Computed values

orthorhombic CsKCl2 (space group Cmcm, no. 63); DFT (PBEsol); conduction-band effective mass 0.43 m_e
tetragonal Y4Fe2CoIn16 (space group P4/mmm, no. 123); DFT (PBE); max. atomic spin moment ms 1.980 μB
NaLiS2 (space group P63/mmc), +2.25% biaxial strain in the (0001) plane; r2SCAN meta-GGA; average volume per atom 20.0 Å³/atom
tetragonal CdGe3Cu2O6 (space group P4mm, no. 99); rev-vdW-DF2; DOS within ~0.4 eV of EF 0.216 states/eV per atom